First-principles data

r²SCAN predicts that the amorphous Al2O3/Re3Y interface (remark: a learned potential made the glass; this method failed a lab check: effective work function on HfO₂) has an effective work function of 3.45 eV.